First-principles data

rhombohedral ZnSiN2 (R-3m), (11-20) in-plane biaxial strain of -1% | PBEsol on HSE06 bands with spin–orbit coupling | directionally averaged electron mobility at 300 K: 160.2 cm²/Vs | average in-plane electron mobility at 300 K (strain plane): 161.1 cm²/Vs | cross-plane electron mobility (normal to the strained plane, 300 K): 158.5 cm²/Vs | orientation-averaged mobility of holes at 300 K: 65.57 cm²/Vs | mean μ_p within the strained plane at T = 300 K: 76.09 cm²/Vs | hole mobility μ_h normal to the plane of strain at 300 K: 44.52 cm²/Vs